Computed values

## CaLaAlO4 [C2/m, no. 12]
the study of doping limits (r²SCAN, against HSE06's band edges) results
p-type pinning energy relative to the VBM: 1.40 eV
n-type Fermi-level pinning position below the conduction band edge: 0.49 eV